Formula & System & Theory & Remark & Zr 3d5/2 core-level binding energy (CLBE, from the surface's pre-adsorption vacuum level, aligned to one measured peak) [eV] \\
\hline
hydroxylated monoclinic ZrO2(-111), with 4.5 bridging OH per nm² & surface Zr atom (bonded to 6 O, and to S of the adsorbate; 1.6 Å below the adsorbate-free surface's top heavy atom) beside intact adsorbed HexSH, coverage 0.75 per nm² & PBEsol ΔSCF on r²SCAN+rVV10 geometries & its lab check passed, but had no case like this; its calibration, in a metal, may not carry over; at best metastable, as a reacted form is lower; less sure for a transition metal in a compound & 185.51 \\